DFT results

Crystal	Method	Remark	Dielectric film density [g cm⁻³]	Optical permittivity of the dielectric
amorphous Al0.5Ge0.5O1.5N0.17 on GaN	DFT-r2SCAN	a learned potential made the glass	3.357	2.734
a-InLaO3/4H-SiC stack	DFT-r2SCAN	a learned potential made the glass	6.370	4.202
a-Y0.8Si0.2O1.6/InGaSb2 stack	DFT-r2SCAN	a learned potential made the glass; this method failed its lab check	4.620	3.504
a-Ta0.9La0.1O1.75N0.44/4H-SiC stack	DFT-r2SCAN	a learned potential made the glass	7.367	4.540
a-P0.6Si0.4O2.3/GaN stack	DFT-r2SCAN	a learned potential made the glass	1.945	1.968
a-Hf0.5In0.5O1.5N0.17/4H-SiC stack	DFT-r2SCAN	a learned potential made the glass	7.839	4.415
a-Al0.5Ta0.5O1.22N0.52/4H-SiC stack	DFT-r2SCAN	a learned potential made the glass	5.916	4.108
a-Zr0.6Tm0.4O1.8/4H-SiC stack	DFT-r2SCAN	a learned potential made the glass	6.570	4.123
a-Si2Ta2O9/4H-SiC stack	DFT-r2SCAN	a learned potential made the glass	4.570	2.940
a-Al0.5Ho0.5O0.91N0.39/GaN stack	DFT-r2SCAN	a learned potential made the glass	6.272	3.946
a-BTaO4/GaN stack	DFT-r2SCAN	a learned potential made the glass	4.902	3.141
a-Ga0.6Ta0.4O1.9/single-layer MoSe2 stack	DFT-r2SCAN	a learned potential made the glass; this method failed its lab check	5.780	3.450
a-Ga0.7Al0.3O1.5/Ge stack	DFT-r2SCAN	a learned potential made the glass; this method failed its lab check	4.323	3.113
amorphous Ga0.9La0.1O1.5 on GaN	DFT-r2SCAN	a learned potential made the glass	5.070	3.441
a-P0.7Hf0.3O2.35/GaN stack	DFT-r2SCAN	a learned potential made the glass	3.306	2.277
a-Si0.5Zn0.5O0.91N0.39/Si stack	DFT-r2SCAN	a learned potential made the glass; this method failed its lab check	3.572	3.122